DFT results

The Ca_Al-Ti_Al associate in wurtzite AlN in P63mc (minimum-energy configuration at every charge state) was studied in r²SCAN (remark: not checked against measurements), where its V_rel (q = 0) equals 14.8 Å3, its slope of the defect formation energy versus biaxial strain in the (001) plane (tensile positive) for charge state 0 equals -374 meV/%, its dE_f/dε for uniaxial stress ∥ [100] (ε > 0 in tension, q = 0, min. over orientations) equals -136 meV/% and its strain sensitivity of the defect formation energy under [100] uniaxial tensile stress, signed maximum over orientations (q = 0) equals -129 meV/%.

the gas-phase abstraction Rh(EtCp)(cod) + CH3 → Rh(cyclo[CH2CH2CHCHCH2CHCHCH])(EtCp) + CH4 (cod: 1,5-cyclooctadiene) was studied in PBE0-D3(BJ)//ωB97X-D3(BJ) (remark: the same calculation in ωB97M-V missed its lab check on transition metals' reaction enthalpies), where its reaction enthalpy ΔHr (298 K) equals -69.8 kJ mol⁻¹.